Calculated properties

According to harmonic transition-state theory on r2SCAN+rVV10//rev-vdW-DF2, CH3CH2OH* → CH3CHOH* + H* on acac-precovered Ru(0001) (2.5 acac/nm²) (1.59 nm² cell, acac: acetylacetonate) (remark: the same calculation in rev-vdW-DF2 missed its lab check on clean surfaces' barriers) has a log10(kf/s⁻¹) at 200 °C of 4.8, a log10(kf/s⁻¹) at 300 °C of 6.3, a log10(kf/s⁻¹) at 400 °C of 7.3 and a log10 of the site-normalized backward rate constant in s⁻¹ at unit coverages, 300 °C of 6.2.
At the harmonic transition-state theory on optB88-vdW//rev-vdW-DF2 level, the reaction Ir(CH2CHCHCH2)(Cp)* → Ir(CH2CHCCH2)(Cp)* + H* on Ir(211) precovered with 7.7 O per nm² (cell cross-section 1.82 nm^2) (remark: the same calculation in rev-vdW-DF2 missed its lab check on clean surfaces' barriers; the barrier may be too high, as the path starts above the reactants' lowest state; may be too fast, as any rise to the separated fragments isn't counted) shows a log10(kf/s⁻¹) at 200 °C of -1.5, a log10(kf/s⁻¹) at 300 °C of 1.0, a log10(kf/s⁻¹) at 400 °C of 2.8 and a log10 of the reactive sticking probability at 300 °C, assuming no blocking by the layer of 0.0.
At the harmonic transition-state theory on r2SCAN+rVV10//rev-vdW-DF2 level, CNH* → CN* + H* on Al/Ru-terminated RuAl(110) (remark: the same calculation in rev-vdW-DF2 missed its lab check on barriers; the slab's lower magnetic state isn't used) shows a log10(kf/s⁻¹) at 200 °C of 7.4, a log10(kf/s⁻¹) at 300 °C of 8.3, a log10(kf/s⁻¹) at 400 °C of 9.0 and a log10 of the site-normalized backward rate constant in s⁻¹ at unit coverages, 300 °C of 5.2.
According to harmonic transition-state theory on RPBE//rev-vdW-DF2, the reaction CH3OH* → CH3O* + H* on Rh(211) precovered with 1.7 acac per nm² (1.78 nm² cell, acac: acetylacetonate) (remark: the barrier may be too high, as the path starts above the reactants' lowest state) has a log10(kf/s⁻¹) at 200 °C of 3.8, a log10(kf/s⁻¹) at 300 °C of 5.5, a log10(kf/s⁻¹) at 400 °C of 6.7 and a log10 of the site-normalized backward rate constant in s⁻¹ at unit coverages, 300 °C of 3.0.
According to harmonic transition-state theory on optB88-vdW//rev-vdW-DF2, the reaction MoO2(acac)2* → MoO2(CH3C(O)CC(CH3)O)(acac)* + H* on Mo(110) precovered with 4.6 NH per nm² (1.75 nm² cell, acac: acetylacetonate) (remark: the same calculation in rev-vdW-DF2 missed its lab check on clean surfaces' barriers; may be too fast, as any rise to the separated fragments isn't counted) has a log10(kf/s⁻¹) at 200 °C of 7.0, a log10(kf/s⁻¹) at 300 °C of 8.1, a log10(kf/s⁻¹) at 400 °C of 8.9 and a log10 of the reactive sticking probability at 300 °C, assuming no blocking by the layer of 0.0.